Calculated properties

Sn$_{2}$PtS$_{5}$Se (P3m1, #156), uniaxial strain ∥ [0001]: +0.5% by HSE06@PBE → calculated E$_{g}$ 1.15 eV
Y2InN3 (P-3m1), -2% uniaxial strain along [0001] by PET-OMAD-S (machine-learned potential) → average volume per atom 13.5 Å³ per atom
Cd2SeS (P-4m2) by Stillinger-Weber (force field) → average volume per atom 26.2 Å³ per atom
Ba2ZrTiO6 (P4mm) by PBEsol (remark: doubtful) → hole effective mass (harmonic mean over directions) 1.240 mₑ